First-principles data

compound	space group	system	functional	remark	result
Pt2PdNi5	R3m, No. 160	Co-on-Ni substitution (Co(Ni)) (site 4 of 5), 20% Co-doped	GGA-PBEsol	-	DOS near E_F (about ±0.4 eV) 1.346 states/eV per atom; spin polarization around the Fermi energy -59.76 %; total magnetic moment per cell 5.275 μB; largest single-site spin moment (m_max) 1.884 μB
Ni2TlSe2	I4/mmm, No. 139	neutral Se on the Ni site (Se(Ni)), 25-atom cell, chemical potentials of the pure elements	PET-OMat-S (machine-learned potential)	-	formation energy E_f 1.0 eV
SrBiVO5	P-1	neutral O vacancy (site 4 of 5), 32-atom cell, from the pure elements	r²SCAN	-	formation energy E_f 4.7 eV
La2Cu2Ga	C2/m, No. 12	-	r2SCAN+D4	-	DOS near E_F (about ±0.4 eV) 0.804 states/eV per atom
SnS2	I-42d	Bi substituting for Sn, 1 in 10	DD-r2SCANH	-	calculated HOMO-LUMO energy gap ΔE_HL 1.552 eV; total magnetic moment per cell 1 μB; largest single-site spin moment (m_max) 0.161 μB
Cs2YbCl4	I4/mmm	neutral Cl vacancy (next to 1 Yb), 35-atom cell	HISS	doubtful	calculated widest DOS gap near the Fermi level E_F 1.932 eV
In6PAs5	R3, No. 146	O-on-As substitution (O(As)) (site 2 of 3), substitution level 1/20	LDA	doubtful: it includes the strain energy of another functional's geometry	energy of substitution -1.3 eV
Zr3Sn	Pm-3m, No. 221	-	r²SCAN	-	DOS near E_F (about ±0.2 eV) 1.079 states/eV per atom; average Fermi velocity 3.083 10⁵ m/s